crystal, symmetry, method, result
trigonal Ag2 Al1 Fe1 O4, P-3m1, r2SCAN+U, Pugh ratio (K/G) 3.22; compressional wave velocity 5.94 km/s; shear wave velocity 2.78 km/s; average sound velocity 3.13 km/s; T_Debye 411 K; minimum lattice thermal conductivity κ_min 1.2 W m⁻¹ K⁻¹
rhombohedral Dy3 S6 Tm1, R-3, r2SCAN+rVV10, cell volume per atom 25.0 A^3/atom
rhombohedral Ba3 Bi1 K1 O6, R-3c, hybrid DFT (HSE06), calculated VBM–CBM gap 3.27 eV
tetragonal Ca1 Co4 Ge4 Sn2, I-42m, DFT (r2SCAN), nearest-neighbour bond length d(Co–Ge) 2.29 Å; nearest-neighbour bond length d(Co–Sn) 2.57 Å; nearest-neighbour bond length d(Ca–Ge) 3.02 Å